We ran RPBE//r2SCAN+rVV10 on the etch step F2(g) → F (on the site's neighbour Ge and a further Ge) + F (on the site's own Ge), with the surface's Ge-Ge parted (the first reaction of F2 near the Ge-Ge back bond of (*Ge)3GeF) on Ge(111), with one H on each top Ge atom (1.25 nm² cell) (remark: not checked against measurements) and found that its ΔE (separated reactants → product) is -3.81 eV.